First-principles data

Task: estimate the r²SCAN result for Fe₄CoGe₂ (R-3m, rhombohedral).
Answer: volume 12.1 Å³/atom

Q: What does r²SCAN give for Y₅Mg₄In₁₇Sn₄N₃₀ (P3, trigonal)?
A: The volume is 15.3 Å³/atom.

Q: What does r²SCAN give for SrIr₂CdBi₂ (P-4m2, tetragonal)?
A: The volume is 24.9 Å³/atom.

Q: What does r²SCAN give for SrHfV₂WO₁₁ (Cc, monoclinic)?
A: The volume is 14.9 Å³/atom.